formula & space group & case & functional & remark & result \\
\hline
Np$_{3}$Tl & Pm$\bar{3}$m & - & r2SCAN & - & heat of formation 0.04 eV/atom \\
SrCdYTaO$_{6}$ & F$\bar{4}$3m & - & vdW-DF-cx & - & CBM effective mass 0.81 mₑ \\
Ag2ZnSiS4 & Pc & +1.5% uniaxial strain along [010] & HSE06 & - & longest Si bond length in the first coordination shell 2.139 angstrom; strain averaged over the two transverse directions -0.490 % \\
Cr$_{2}$NiCu & P4/mmm & lattice parameters set to Cr$_{2}$PtCu values & EV93 & - & magnetization M 0.00 μ_B/atom \\
MoCu$_{3}$Te$_{4}$ & P$\bar{4}$3m & - & r2SCAN & doubtful: the cells may be in different spin or electronic states, so their differences needn't come from the stated change & arithmetic mean of the Voigt and Reuss shear moduli 15.30 GPa; VRH Young's modulus 39.28 GPa; C11 42.32 GPa; C12 24.18 GPa \\
CsNpCuS$_{3}$ & Cmcm & uniaxial strain ε = +1% along [010] & PBEsol & - & electronic density of states near the Fermi level (within about 0.4 eV) 0.997 states/eV per atom; spin polarisation in the vicinity of the Fermi level 99.99 %; largest single-site spin moment (m$_{max}$) 2.921 Bohr magnetons; E$_{strain}$ 0.291 meV atom⁻¹; applied uniaxial stress (σ > 0 for tension) 0.408 GPa \\
C$_{20}$H$_{8}$S$_{2}$ & P2$_{1}$/c & at 6 gigapascals & DSH & - & computed direct band gap 3.154 eV \\
Ta$_{3}$NbO$_{10}$ & Cm & under biaxial strain of +1.6% in the (001) plane, other dimensions fixed & vdW-DF-cx & doubtful & CBM effective mass 0.42 mₑ \\
Sr4IrAg3 & R-3m & - & PET-OMat-S (machine-learned potential) & without LO-TO splitting & maximum zone-center phonon frequency (no LO-TO splitting) 132 1/cm \\
CrOCl & - & isolated sheet, uniaxial ΔL/L$_{0}$ = -1% along the in-plane direction orthogonal to a shortest lattice vector & LAK & - & computed band gap 1.84 eV \\
In$_{4}$Al$_{3}$Sb$_{7}$ & R3m & under biaxial strain of +3% in the (0001) plane, other dimensions fixed & HSE06 & - & computed band gap 0.51 eV \\
La4TiPS2 & P2/m & - & LDA & - & computed band gap 0.00 eV \\
Hf$_{3}$P$_{4}$ & C2/m & - & PET-MAD-S 1.6 (machine-learned potential) & - & lowest zone-center optical phonon frequency (negative if imaginary) 93.61 1/cm \\
Zr$_{4}$In$_{2}$AlGa & Cmmm & under biaxial strain of -2% in the (001) plane & r2SCAN & - & a 6.047 angstrom; b-axis lattice constant 8.432 angstrom; unit cell dimension c 12.55 angstrom; calculated density 7.176 g cm⁻³; average nearest-neighbor distance ⟨d$_{NN}$⟩ 3.019 angstrom; shortest Zr–neighbor distance in the first coordination shell 3.011 angstrom \\
AlB$_{4}$N$_{5}$ & I$\bar{4}$m2 & under biaxial strain of -0.5% in the (100) plane & r2SCAN & - & directionally averaged hole effective mass (harmonic mean) 0.959 mₑ; E$_{strain}$ 1.065 meV atom⁻¹; mean in-plane stress (negative in compression) -4.576 GPa \\
hcp Ru & P63/mmc & +0.8% biaxial strain in the (0001) plane & r2SCAN & - & lowest zone-center optical phonon frequency (negative if imaginary) 198.5 1/cm \\
Sr$_{4}$CaZn & P4/mmm & under biaxial strain of -2.4% in the (001) plane & AM05 & - & computed band gap 0.00 eV \\
LuVNO & P4/mmm & under biaxial strain of +4.5% in the (001) plane & PBE0 & - & computed band gap 2.60 eV \\
Fe$_{4}$CoGa$_{5}$ & P4/mmm & - & r2SCAN & doubtful: it includes the strain energy of another functional's geometry & heat of formation 0.06 eV/atom \\
Nb3CrAl2C2 & P3m1 & - & HSEsol & - & cell volume per atom 13.3 A^3/atom \\
TiMoN & I41md & +2% uniaxial strain along [110] & r2SCAN & - & strain averaged over the two transverse directions -0.670 % \\
PdCuZn$_{4}$ & C2/m & - & PET-OMAD-S (machine-learned potential) & - & arithmetic mean of the Voigt and Reuss shear moduli 42.80 GPa; VRH Young's modulus 115.1 GPa; VRH Poisson's ratio 0.344; longitudinal sound velocity v$_{l}$ (polycrystalline) 4.469 km s⁻¹; isotropic aggregate V$_{S}$ 2.178 km s⁻¹; θ$_{D}$ from the mean sound velocity 308.0 K \\
Ca$_{3}$PdGa$_{3}$Ge$_{2}$ & P$\bar{6}$2m & - & HSE06 & doubtful: it includes the strain energy of another functional's geometry & heat of formation -0.66 eV/atom \\
InNi$_{8}$CuSn$_{2}$ & P3m1 & lattice parameters set to PdNi$_{8}$CuSn$_{2}$ values & mBEEF & - & electronic density of states near the Fermi level (within about 0.4 eV) 0.763 states/eV per atom \\